DFT results

| Crystal | System | Functional | Remark | Result |
|---|---|---|---|---|
| SiO$_{2}$ on the {0001} faces of 4H-SiC | Si atom (bonded to 4 C at 1.81 to 1.94 Å; bonded to the added C; 3.3 Å into the 4H-SiC from the interface at the Si face (0001) of 4H-SiC) at interstitial C (charge 0; spin moment 2 μB; 4.2 Å into the 4H-SiC from the interface at the Si face (0001) of 4H-SiC) in a stack | PBEsol ΔSCF on HSE06 geometries | atoms' shifts narrowly missed their lab check; one small model of the interface; the frozen core made Si's shifts 12% too large in test molecules | initial-state contribution to the Si 2p core-level shift relative to the mean line position inside defect-free 4H-SiC -0.11 eV; core-hole relaxation contribution to the Si 2p chemical shift vs. the defect-free 4H-SiC interior average -0.04 eV |
| diamond cubic silicon | complex of B on a lattice site and Se on a lattice site, charge +1, atom: Si with 3 Si at 2.35 to 2.36 Å and 1 Se at 2.50 Å, 2.5 Å from the defect | r²SCAN ΔSCF | such values missed their lab check; one k-point can split like atoms by about 0.3 eV; the frozen core may make Si's shifts 10 to 20% too large | Si 2p BE shift due to initial-state effects, relative to the perfect lattice 1.20 eV |
| (110)Si/SiO$_{2}$ structure (model no. 2) | Si atom (bonded to 4 O at 1.61 to 1.65 Å; 4.7 Å from the defect's centre; 4.1 Å into the amorphous SiO2 from the interface) at a Si dangling bond (backed by three O) (charge 0; spin moment 1 μB; 3.5 Å into the amorphous SiO2 from the interface) in a stack | PBEsol ΔSCF on HSE06 geometries | atoms' shifts narrowly missed their lab check; one small model of the interface; the frozen core made Si's shifts 12% too large in test molecules; includes this model's interface dipole | initial-state Si 2p CLS vs. the mean line of the defect-free Si interior 1.66 eV; final-state contribution to the Si 2p core-level shift relative to the mean line inside defect-free Si 2.25 eV |